Calculated properties

compound & symmetry & system & method & remark & result \\
\hline
single Sb atom adsorbed on the H-passivated Si(100)-2×1 surface with one H per dimer atom & - & - & r²SCAN+rVV10 & not checked against measurements & energy change on adsorbing an isolated atom on the surface (negative if bound) -2.140 eV \\
β-Si3N4(0001) with respective NH2 and NH surface densities of 6.0 and 6.0 nm⁻² & - & reaction N-SiH2(NHtBu)* + H → N-SiH2* + tBuNH2 (ligand's removal by a hydrogen atom; following N-H* + SiH2(NHtBu)2 → N-SiH2(NHtBu)* + tBuNH2; the grafted Si is bonded to one NH of the surface), 1.50 nm² cell & HSE06-D3(BJ)//r²SCAN+rVV10 with a CCSD(T) cluster correction & not checked against measurements & ΔE_rxn (separated reactants → separated products) 0.00 eV \\
orthorhombic CaSi & Cmcm, No. 63 & nitrogen-vacancy pair (N(i)–v(Ca)) & DFT-r2SCAN & not checked against measurements & formation energy above that of the most favorable N site, at the Ca-rich extreme where the formation energy of a native defect falls to zero 2.82 eV; formation energy above that of the most favorable N site, at the Si-rich extreme where the formation energy of a native defect falls to zero 0.24 eV; ΔEf relative to the most stable N site (midpoint chemical potentials) 1.53 eV \\
amorphous HfOF2 & - & reaction Hf(HCOO)3* + F* + HCOOH(g) → Hf(HCOO)4* + HF(g) at a top Hf atom (originally bonded to 6 F), 1.39 nm² cell & r²SCAN+rVV10 & not checked against measurements; one site of one small amorphous model & ligand-uptake reaction energy -0.02 eV \\